Computed values

* RbLiTeI₆ (#149): r2SCAN+SOC valence spin splitting 130 meV, conduction spin splitting 290 meV
* ordered RbMg₀.₅Zn₀.₅F₃ (#123): r2SCAN+SOC valence spin splitting 0.00 meV, valence spin splitting coefficient α 0.00 eV Å, conduction spin splitting 0.00 meV, conduction spin splitting coefficient α 0.00 eV Å